## amorphous 5:1:3 indium-gallium-zinc oxide, In atom (neighbours O at 2.06, 2.11, 2.24, 2.26 and 2.44 Å; H at 1.86 Å; nearest metal Zn at 3.13 Å; 1.86 Å from the defect) at an O vacancy holding two H (charge +2; as one H on metal and a hydroxyl; the missing O was bonded to 2 In and 2 Zn; nearest metals In at 1.9 Å, Zn at 2.1 Å, Zn at 2.2 Å, In at 2.6 Å and Zn at 3.7 Å)
r2SCAN ΔSCF results
remark: not checked against measurements; a learned potential made the glass; without the cell's charged background, about 0.2 eV higher per unit of positive charge
In 3d XPS binding energy shift vs. the mean over In atoms in the defect-free film: 0.17 eV

## amorphous 10:1:1 indium-gallium-zinc oxide, metal with a share of the trapped electrons at an O vacancy (charge 0)
r2SCAN ΔSCF results
remark: not checked against measurements; a learned potential made the glass; some sites may ionize in a larger cell; some sites include a lasting rearrangement of the glass
In 3d core-level shift (CLS) averaged over 42 In sites and referenced to the mean In binding energy in the defect-free film: -0.26 eV
In 3d binding energy minus its mean value in the defect-free film (minimum over 42 In sites): -0.82 eV
In 3d core-level binding energy shift relative to the In average in the defect-free film (maximum over 42 sites where the atom is In): 0.29 eV
intersite spread in the chemical shift of the In 3d photoelectron binding energy (1σ, restricted to the 42 sites where that atom is In): 0.24 eV
In 3d ⟨ΔEb⟩ over the 7 sites with bonds to 3 O (zero at the mean In binding energy of the film without defects): -0.13 eV
In 3d ⟨ΔEb⟩ over the 24 sites with bonds to 4 O (zero at the mean In binding energy of the film without defects): -0.30 eV